{"compound": "B-type scandium sesquioxide", "space_group": "C2/m", "system": "electron carriers", "method": "r²SCAN + spin-orbit coupling", "Seebeck coefficient at 900 K (doping 1e+18 per cm³) [μV/K]": -787, "Seebeck coefficient at 900 K (doping 1e+19 per cm³) [μV/K]": -589, "Seebeck coefficient at 900 K (doping 1e+20 per cm³) [μV/K]": -392, "Seebeck coefficient at 900 K (doping 1e+21 per cm³) [μV/K]": -200}
{"compound": "Cu2ZrTe3", "space_group": "C2/m", "system": "p-type carriers", "method": "r²SCAN + spin-orbit coupling", "remark": "The undoped crystal's own electrons and holes change the coefficient by 10 μV/K or more up to 10¹⁹ per cm³ at 300 K, up to 10²⁰ at 600 K and up to 10²⁰ at 900 K, and the second set's often at heavier doping and lower temperature too. Those values, of which some even have their sign reversed, hang on the overlap, and on giving electrons and holes the same relaxation time. r2SCAN can close a real gap. HSE06 gives these bands a gap of 0.19 eV", "Seebeck coefficient at 900 K (doping 1e+18 per cm³) [μV/K]": -10, "Seebeck coefficient at 900 K (doping 1e+19 per cm³) [μV/K]": -5, "Seebeck coefficient at 900 K (doping 1e+20 per cm³) [μV/K]": 38, "Seebeck coefficient at 900 K (doping 1e+21 per cm³) [μV/K]": 71}
{"compound": "ScSnNbO6", "space_group": "P4_2nm", "system": "p-type carriers", "method": "HSE06 + spin-orbit coupling", "Seebeck coefficient at 900 K (doping 1e+18 per cm³) [μV/K]": 710, "Seebeck coefficient at 900 K (doping 1e+19 per cm³) [μV/K]": 512, "Seebeck coefficient at 900 K (doping 1e+20 per cm³) [μV/K]": 315, "Seebeck coefficient at 900 K (doping 1e+21 per cm³) [μV/K]": 136}
{"compound": "AlSiTe3", "space_group": "P-31m", "system": "electron carriers", "method": "r²SCAN + spin-orbit coupling", "Seebeck coefficient at 900 K (doping 1e+18 per cm³) [μV/K]": -666, "Seebeck coefficient at 900 K (doping 1e+19 per cm³) [μV/K]": -474, "Seebeck coefficient at 900 K (doping 1e+20 per cm³) [μV/K]": -281, "Seebeck coefficient at 900 K (doping 1e+21 per cm³) [μV/K]": -115}